Simulation summary

At the harmonic transition-state theory on rev-vdW-DF2 level, the reaction Al(CH3)2(Cp)* → Al(CH3)(Cp)* + CH3* on Al/Ru-terminated RuAl(110) (remark: this method missed its lab check on barriers; an adsorbate's ring lies on the surface, and has nearly left its metal; no saddle was found on the path) shows a lg(k_fwd/s⁻¹) at 200 °C of 13.0, a lg(k_fwd/s⁻¹) at 300 °C of 13.1, a lg(k_fwd/s⁻¹) at 400 °C of 13.1 and a log10 of the site-normalized backward rate constant in s⁻¹ at unit coverages, 300 °C of 11.7.
At the harmonic transition-state theory on r2SCAN+rVV10//rev-vdW-DF2 level, the reaction CH3OH* → CH3O* + H* on Ir(211) precovered with 1.6 (EtCp) per nm² (1.82 nm² cell) (remark: the same calculation in rev-vdW-DF2 missed its lab check on clean surfaces' barriers) shows a lg(k_fwd/s⁻¹) at 200 °C of 9.9, a lg(k_fwd/s⁻¹) at 300 °C of 10.4, a lg(k_fwd/s⁻¹) at 400 °C of 10.8 and a log10 of the site-normalized backward rate constant in s⁻¹ at unit coverages, 300 °C of 1.6.
According to harmonic transition-state theory on rev-vdW-DF2, the reaction SiHCl3* → SiHCl2* + Cl* on Ru/Si-terminated CsCl-type RuSi(110) precovered with 2.1 tmm per nm² (0.97 nm² cell, tmm: trimethylenemethane) (remark: this method missed its lab check on clean surfaces' barriers; it may split as it lands) has a lg(k_fwd/s⁻¹) at 200 °C of 5.3, a lg(k_fwd/s⁻¹) at 300 °C of 6.5 and a lg(k_fwd/s⁻¹) at 400 °C of 7.3.
According to harmonic transition-state theory on r2SCAN+rVV10//rev-vdW-DF2, the reaction Mo(CH2CHCH2)Cp(CO)2* → Mo(CH2CHCH2)Cp(CO)* + CO* on Mo(110) precovered with 4.6 O per nm² (1.75 nm² cell) (remark: the same calculation in rev-vdW-DF2 missed its lab check on clean surfaces' barriers; may be too fast, as any rise to the separated fragments isn't counted) has a lg(k_fwd/s⁻¹) at 200 °C of 8.1, a lg(k_fwd/s⁻¹) at 300 °C of 8.9 and a lg(k_fwd/s⁻¹) at 400 °C of 9.5.
According to harmonic transition-state theory on optB88-vdW//rev-vdW-DF2, the reaction Al(iPr-amd)Cl* → AlCl* + iPr-amd* on Al-terminated Ni2Al3(10-11) (iPr-amd: N,N'-diisopropylacetamidinate) (remark: the same calculation in rev-vdW-DF2 missed its lab check on barriers) has a lg(k_fwd/s⁻¹) at 200 °C of 0.8, a lg(k_fwd/s⁻¹) at 300 °C of 3.1, a lg(k_fwd/s⁻¹) at 400 °C of 4.7 and a log10 of the site-normalized backward rate constant in s⁻¹ at unit coverages, 300 °C of 1.3.
At the harmonic transition-state theory on r2SCAN+rVV10//rev-vdW-DF2 level, the reaction Hf(CH3O)(MeCp)2(NH2)* → Hf(CH3OH)(MeCp)2(NH)* on Hf/N-terminated HfN(100) (remark: the same calculation in rev-vdW-DF2 missed its lab check on barriers; the barrier may be far too high, as the path may not begin at the reactant's lowest pose) shows a lg(k_fwd/s⁻¹) at 200 °C of -18.8, a lg(k_fwd/s⁻¹) at 300 °C of -13.2 and a lg(k_fwd/s⁻¹) at 400 °C of -9.2.
At the harmonic transition-state theory on r2SCAN+rVV10//rev-vdW-DF2 level, the reaction CCHCHCHCHC* → 2 CHCHC* on Si/Ti-terminated C54-TiSi2(131) (axes a < b < c) (remark: the same calculation in rev-vdW-DF2 missed its lab check on barriers) shows a lg(k_fwd/s⁻¹) at 200 °C of 1.5, a lg(k_fwd/s⁻¹) at 300 °C of 3.6, a lg(k_fwd/s⁻¹) at 400 °C of 5.1 and a log10 of the site-normalized backward rate constant in s⁻¹ at unit coverages, 300 °C of -0.2.
At the harmonic transition-state theory on RPBE//rev-vdW-DF2 level, CH2C(C)CH2(ads) → CH2C(C)CH(ads) + H(ads) on Al/Cu-terminated η2-CuAl(001) in the b < c < a axis setting shows a lg(k_fwd/s⁻¹) at 200 °C of -6.6, a lg(k_fwd/s⁻¹) at 300 °C of -3.1, a lg(k_fwd/s⁻¹) at 400 °C of -0.7 and a log10 of the site-normalized backward rate constant in s⁻¹ at unit coverages, 300 °C of 6.4.
According to harmonic transition-state theory on optB88-vdW//rev-vdW-DF2, the reaction Ni(CH2CHCH2)(Cp)* → Ni(Cp)* + CH2CHCH2* on Ni/Si-terminated NiSi(111) precovered with 1.7 CH2CHCH2 per nm² (cell cross-section 1.16 nm^2) (remark: the same calculation in rev-vdW-DF2 missed its lab check on clean surfaces' barriers; only an estimate, as no saddle converged; may be too fast, as any rise to the separated fragments isn't counted) has a lg(k_fwd/s⁻¹) at 200 °C of 9.1, a lg(k_fwd/s⁻¹) at 300 °C of 9.9, a lg(k_fwd/s⁻¹) at 400 °C of 10.4 and a log10 of the reactive sticking coefficient at 300 °C, neglecting site blocking by the layer of 0.0.
According to harmonic transition-state theory on optB88-vdW//rev-vdW-DF2, Ru(CO)4* dissociation into Ru(CO)3* and CO* on H-precovered Ru(0001) (9.8 H/nm²) (cell cross-section 1.02 nm^2) (remark: the same calculation in rev-vdW-DF2 missed its lab check on clean surfaces' barriers; a ligand is bound by another atom than usual; it may split as it lands; may be too fast, as any rise to the separated fragments isn't counted) has a lg(k_fwd/s⁻¹) at 200 °C of 11.7, a lg(k_fwd/s⁻¹) at 300 °C of 12.0 and a lg(k_fwd/s⁻¹) at 400 °C of 12.2.
At the harmonic transition-state theory on r2SCAN+rVV10//rev-vdW-DF2 level, the decomposition of SiHI2* to SiI2* + H* over silicon-terminated Mo3Si(110) with preadsorbed oxygen (5.9 atoms/nm²) (cell cross-section 1.35 nm^2) (remark: the same calculation in rev-vdW-DF2 missed its lab check on clean surfaces' barriers; the layer rearranges into a higher form than its reference, and a lower one may exist) shows a lg(k_fwd/s⁻¹) at 200 °C of 3.3, a lg(k_fwd/s⁻¹) at 300 °C of 5.1 and a lg(k_fwd/s⁻¹) at 400 °C of 6.3.
At the harmonic transition-state theory on r2SCAN+rVV10//rev-vdW-DF2 level, adsorbed SiH3Cl → adsorbed SiH2Cl + adsorbed H on Co/Si-terminated CoSi(100) bearing 2.6 acac ligands per nm² (1.56 nm² cell, acac: acetylacetonate) (remark: the same calculation in rev-vdW-DF2 missed its lab check on clean surfaces' barriers; the barrier may be too high, as the path starts above the reactants' lowest state; the slab's lower magnetic state isn't used) shows a lg(k_fwd/s⁻¹) at 200 °C of 9.4, a lg(k_fwd/s⁻¹) at 300 °C of 10.1, a lg(k_fwd/s⁻¹) at 400 °C of 10.6, a log10 of the site-normalized backward rate constant in s⁻¹ at unit coverages, 300 °C of 5.9 and a log10 of the reactive sticking coefficient at 300 °C, neglecting site blocking by the layer of -0.8.
According to harmonic transition-state theory on r2SCAN+rVV10//rev-vdW-DF2, the reaction Rh(CH2CHCHCH2)(Cp)* → Rh(Cp)* + CH2CHCHCH2* on Rh(111) precovered with 10.2 O per nm² (cell cross-section 1.57 nm^2) (remark: the same calculation in rev-vdW-DF2 missed its lab check on clean surfaces' barriers; an adsorbate's ring lies on the surface, and has nearly left its metal; DFT didn't follow the whole path; the slab's lower magnetic state isn't used; may be too fast, as any rise to the separated fragments isn't counted) has a lg(k_fwd/s⁻¹) at 200 °C of -3.0, a lg(k_fwd/s⁻¹) at 300 °C of 0.3 and a lg(k_fwd/s⁻¹) at 400 °C of 2.6.
According to harmonic transition-state theory on rev-vdW-DF2, Cl loss from SiH2Cl2* to give SiH2Cl* and Cl* on the Si-terminated (112) facet of tetragonal-phase WSi2 already carrying 18.5 W adatoms per nm² (cell cross-section 1.24 nm^2) (remark: this method missed its lab check on clean surfaces' barriers; the surface itself rearranges; an adsorbed state may be short-lived; it may split as it lands; the layer is metastable; only an estimate, as no saddle converged; further bonds break past the saddle) has a lg(k_fwd/s⁻¹) at 200 °C of 12.5, a lg(k_fwd/s⁻¹) at 300 °C of 12.5 and a lg(k_fwd/s⁻¹) at 400 °C of 12.6.
At the harmonic transition-state theory on optB88-vdW//rev-vdW-DF2 level, the reaction SiHF2* → SiF2* + H* on Si/Ti-terminated Ti5Si3(0001) (remark: the same calculation in rev-vdW-DF2 missed its lab check on barriers; the program warned about an electronic state) shows a lg(k_fwd/s⁻¹) at 200 °C of 9.7, a lg(k_fwd/s⁻¹) at 300 °C of 10.3, a lg(k_fwd/s⁻¹) at 400 °C of 10.7 and a log10 of the site-normalized backward rate constant in s⁻¹ at unit coverages, 300 °C of 3.4.
At the harmonic transition-state theory on optB88-vdW//rev-vdW-DF2 level, the reaction Ni(dmap)2* → Ni(dmap)* + dmap* on Al/Ni-terminated NiAl(110) precovered with 21.9 Ni per nm² (1.64 nm² cell, dmap: 1-dimethylamino-2-propoxide) (remark: the same calculation in rev-vdW-DF2 missed its lab check on clean surfaces' barriers; the program warned about an electronic state; DFT didn't follow the whole path; may be too fast, as any rise to the separated fragments isn't counted) shows a lg(k_fwd/s⁻¹) at 200 °C of 9.9, a lg(k_fwd/s⁻¹) at 300 °C of 10.5, a lg(k_fwd/s⁻¹) at 400 °C of 10.9 and a log10 of the reaction probability per incident gas molecule at 300 °C of 0.0.
According to harmonic transition-state theory on rev-vdW-DF2, bond cleavage in adsorbed CH3CCH3 yielding CH3CCH2* + H* on the Mo/Si termination of tetragonal MoSi2(110) (remark: this method missed its lab check on barriers) has a lg(k_fwd/s⁻¹) at 200 °C of 6.9, a lg(k_fwd/s⁻¹) at 300 °C of 7.9, a lg(k_fwd/s⁻¹) at 400 °C of 8.7 and a log10 of the site-normalized backward rate constant in s⁻¹ at unit coverages, 300 °C of 6.8.
According to harmonic transition-state theory on optB88-vdW//rev-vdW-DF2, the decomposition of SiH3CH3* to SiH2CH3* + H* over silicon-terminated NbSi2(10-12) with preadsorbed fluorine (16.3 atoms/nm²) (cell cross-section 1.53 nm^2) (remark: the same calculation in rev-vdW-DF2 missed its lab check on clean surfaces' barriers; the surface itself rearranges; it may split as it lands; the layer has a lower arrangement that the search missed; the layer rearranges into a higher form than its reference, and a lower one may exist; may include a further rebuilding of the surface) has a lg(k_fwd/s⁻¹) at 200 °C of -6.0, a lg(k_fwd/s⁻¹) at 300 °C of -3.0 and a lg(k_fwd/s⁻¹) at 400 °C of -0.8.
According to harmonic transition-state theory on optB88-vdW//rev-vdW-DF2, the surface reaction SiH2I2* → SiHI2* + H* on silicon-terminated CoSi2(111) precovered with 1.3 iPr-amd/nm² (1.49 nm² cell, iPr-amd: N,N'-diisopropylacetamidinate) (remark: the same calculation in rev-vdW-DF2 missed its lab check on clean surfaces' barriers; the barrier may be too low, as DFT didn't follow the whole path) has a lg(k_fwd/s⁻¹) at 200 °C of 7.2, a lg(k_fwd/s⁻¹) at 300 °C of 8.2, a lg(k_fwd/s⁻¹) at 400 °C of 8.9, a log10 of the site-normalized backward rate constant in s⁻¹ at unit coverages, 300 °C of 1.4 and a log10 of the reactive sticking coefficient at 300 °C, neglecting site blocking by the layer of -2.7.
At the harmonic transition-state theory on optB88-vdW//rev-vdW-DF2 level, the Si2Cl6* → SiCl2SiCl3* + Cl* step on Ni-terminated δ-Ni2Si (100) (indexed with b < a < c) bearing a precoverage of 22.9 Ni per square nanometre (cell cross-section 1.05 nm^2) (remark: the same calculation in rev-vdW-DF2 missed its lab check on clean surfaces' barriers; the saddle is mainly another motion than the bond's breaking; may be too fast, as any rise to the separated fragments isn't counted) shows a lg(k_fwd/s⁻¹) at 200 °C of 11.7, a lg(k_fwd/s⁻¹) at 300 °C of 11.8, a lg(k_fwd/s⁻¹) at 400 °C of 11.9 and a log10 of the reaction probability per incident gas molecule at 300 °C of 0.0.
According to harmonic transition-state theory on RPBE//rev-vdW-DF2, *Al(CH3)3Cl + *Cu → *Al(CH3)2Cl + *Cu(CH3) on CuAl2(101) (θ phase, Al/Cu-terminated) (remark: the barrier may be too low, as DFT didn't follow the whole path; a lower minimum lies just before the saddle) has a log10 of the forward rate constant in s⁻¹ at 200 °C, per site at unit coverages of 8.8, a log10 of the forward rate constant in s⁻¹ at 300 °C, per site at unit coverages of 9.5 and a log10 of the forward rate constant in s⁻¹ at 400 °C, per site at unit coverages of 9.9.
According to harmonic transition-state theory on r2SCAN+rVV10//rev-vdW-DF2, the reaction Ti(N(CH3)2)2Cl2* → Ti(CH3NCH2)(N(CH3)2)Cl2* + H* on Al-terminated γ-TiAl(110) precovered with 6.6 H per nm² (1.37 nm² cell) (remark: the same calculation in rev-vdW-DF2 missed its lab check on clean surfaces' barriers; the energy of spin polarization is rev-vdW-DF2's; the layer rearranges into a lower form than its reference; the layer has a lower arrangement that the search missed; counts from the reactant's rearranged layer; the top may be too high, as its layer is in a higher form than the reactant's; the slab's lower magnetic state isn't used; may be too fast, as any rise to the separated fragments isn't counted) has a lg(k_fwd/s⁻¹) at 200 °C of -4.6, a lg(k_fwd/s⁻¹) at 300 °C of -1.4 and a lg(k_fwd/s⁻¹) at 400 °C of 0.9.